SiC (carborundum) (No. 6) / PBE / DOS within ~0.4 eV of EF 0.101 states/eV per atom
pyrite-type nickel disulphide (No. 205), neutral nickel vacancy defect, 24-atom host supercell / PBE / DOS within ~0.4 eV of EF 0.676 states/eV per atom
Zr₂RuC (No. 194), neutral native zirconium interstitial, 32-atom host supercell / r2SCAN / DOS within ~0.4 eV of EF 0.609 states/eV per atom
PtNiGe (No. 119), zinc replacing nickel, 20% Zn doping / PBE / DOS within ~0.4 eV of EF 0.379 states/eV per atom
GeSi₅C₅Sn (No. 8), neutral silicon vacancy defect (site 4 of 5), 36-atom host supercell / PBEsol / DOS within ~0.4 eV of EF 0.039 states/eV per atom
Au₂PbP₂ (No. 63), neutral gold vacancy defect (3-fold site), 30-atom host supercell / PBE+D3(BJ) / DOS within ~0.4 eV of EF 0.304 states/eV per atom
W₅Au₃ (No. 229) / r2SCAN / DOS within ~0.4 eV of EF 0.947 states/eV per atom
Sc₆CdIn (No. 187) / optB88-vdW (remark: doubtful: the average over energy may be far from the value at the Fermi level itself, and can even change the other way) / DOS within ~0.4 eV of EF 1.369 states/eV per atom
NbW2MoSe8 (Pmm2), Fe substituting for W (site 2 of 2), 1 in 4 / GFN1-xTB (tight binding) / DOS within ~0.4 eV of EF 0.278 states/eV per atom
W₂V₂S₇Se (No. 6), chlorine replacing sulfur (site 4 of 7), 7.14% Cl doping / LDA (remark: doubtful) / DOS within ~0.4 eV of EF 0.367 states/eV per atom
CrB-type niobium monoboride, selenium replacing boron, site fraction 1/14 / PBEsol / DOS within ~0.4 eV of EF 0.317 states/eV per atom
Ta₃CN₂ (No. 8), oxygen replacing nitrogen (site 1 of 2), site fraction 1/12 / PBE / DOS within ~0.4 eV of EF 0.369 states/eV per atom
TiC (titanium(IV) carbide) (No. 139) / PBE / DOS within ~0.4 eV of EF 0.158 states/eV per atom
HfZr₄C₂N₃ (No. 8), chlorine replacing carbon (next to 3 Hf and 3 Zr), site fraction 1/6 / r2SCAN / DOS within ~0.4 eV of EF 0.270 states/eV per atom
LaZn₂Pt₃ (No. 65) / r2SCAN / DOS within ~0.4 eV of EF 0.421 states/eV per atom
CuO (copper monoxide) (No. 131) / LDA / DOS within ~0.4 eV of EF 0.561 states/eV per atom